DFT results

At the HSE06 level, an O atom (bonded to 2 Si at 1.63 to 1.72 Å with an angle of 135°; 2.9 Å from the defect's centre; 0.5 Å into the Si from the interface) at a Si vacancy (charge -2; 2.1 Å into the Si from the interface) in a stack of SiO2 on Si(001) under 1.5% biaxial compression (remark: one small model of the interface) shows an IAO-derived net atomic charge q(O) in the ground state of -0.90 e.

According to HSE06, interstitial C near the SiO2 interfaces with the +c and −c polar faces of 4H-SiC (interface model 3) (3.6 Å into the 4H-SiC from interface 2, the C face, (000-1), of 4H-SiC against SiO2, bonded to 1 C + 3 Si at charge +2, bonded to 1 C + 3 Si at charge -2) (remark: one site in one model; includes a wider rearrangement of the stack; its depth differs with its charge; this method missed its lab check; includes rebonding) has an E_opt(0 → -1) above EV of 4H-SiC of 2.96 eV, a relaxation energy after the vertical transition from charge 0 to -1 of 1.32 eV, an E_opt(-1 → 0) above EV of 4H-SiC of 0.30 eV, a relaxation energy after the vertical transition from charge -1 to 0 of 1.34 eV and a configuration-coordinate difference ΔQ between the 0 and -1 charge states of 17.5 amu^½ Å.